DFT results

orthorhombic ScPt2Ge (Cmcm) by linear response in r2SCAN -> λep (r2SCAN) 0.39
MnAlSi (P4/nmm) by DFT (r2SCAN) -> magnetization M 0.71 μ_B/atom
tetragonal YSbSe (P4/nmm) by DFT (r2SCAN) -> atomic volume 25.4 Å³/atom
CaBi2 (Cmcm) by r2SCAN, intrinsic part, bands filled at 300 K -> unconventional spin Hall conductivity (r²SCAN, spin polarisation along the spin flow) 311 ħ/e S/cm, intrinsic spin Hall conductivity calculated with r²SCAN 395 ħ/e S/cm
rhombohedral Cs2Pd3PtSe6 (R-3m), temperature: 300, carriers: electrons, doping: 19 by r2SCAN's bands with HSE06's correction to the gap (with spin-orbit coupling) -> calculated band-gap energy (incl. SOC) 1.85 eV
Ca2SnC6O6N6 (R-3) by r2SCANh -> ΔHf -1.06 eV/atom
orthorhombic Bi2SiO5 (Cmc21) by hybrid DFT (HSE06) -> calculated E_gap 4.02 eV
rhombohedral GeAs2Te4 (R-3m) by hybrid DFT (HSE06) -> calculated minimum direct energy gap 0.67 eV
rhombohedral Na2TiF6 (R3), (0001) surface plane by DFT (r2SCAN) -> surface formation energy 0.33 J/m^2
orthorhombic Zr2BN (Cmcm) by DFT (r2SCAN) -> ΔHf -1.37 eV/atom
Na3LaN (P4/nmm) by DFT (r2SCAN) -> bulk modulus K 17 GPa
La3RuN5 (I4/mcm) by r2SCAN+rVV10 -> crystallographic density Dx 7.12 g/cm^3, ΔE vs. competing phases 87 meV per atom, cohesive energy 5.89 eV/atom, density of states at the Fermi energy 0.08 per eV per atom
Gd2WO6 (P212121) by r2SCAN, with HSE06's ε∞ -> static dielectric constant 19.0
Tl2MgTe2 (P-3m1) by r2SCAN+rVV10 -> bulk modulus K 25 GPa
Mg3B4O (R-3m), (01-18) surface by DFT (r2SCAN) -> surface formation energy 1.62 J/m^2
monoclinic Po5Te4I (C2/m) by r2SCAN+rVV10 -> crystallographic density Dx 7.72 g/cm^3, ΔE vs. competing phases 23 meV per atom, cohesive energy 2.39 eV/atom, density of states at the Fermi energy 0.28 per eV per atom
rhombohedral BaCeP2 (R-3m) by DFT (r2SCAN) -> atomic volume 29.1 Å³/atom
BiSn4PTe4 (I4) by DFT (r2SCAN) -> atomic volume 31.3 Å³/atom
tetragonal Ba3LaIr (P4/mmm) by r2SCAN, for the best-conducting or the mean polarisation -> lowest plasmon energy ħω_p (highest-conductivity or averaged polarization) 8.53 eV
BaCaMg4Bi4 (P-3m1), (01-12) surface by DFT (r2SCAN) -> E_vac − E_VBM 3.93 eV
rhombohedral Sr4O3 (R-3m), spin-orbit: if heavy by phonons alone in r2SCAN, at 300 K -> r2SCAN electron-phonon resistivity at 300 K, SOC-corrected where applicable 63.11 micro-ohm cm, conduction-electron mean free path at 300 K calculated with r2SCAN plus any correction for spin-orbit interaction 7.7 nm
monoclinic Ba4Ca2NdAgHf8O24 (Pm) by DFT (r2SCAN) (remark: 4f levels left out) -> calculated E_gap 4.37 eV
WRe2N (P-6m2) by DFT-PBEsol -> crystallographic density Dx 19.14 g/cm^3, ΔE vs. competing phases 50 meV per atom, density of states at the Fermi energy 0.39 per eV per atom
NiAlO2 (C2/m) by DFT (r2SCAN) -> ΔHf -2.24 eV/atom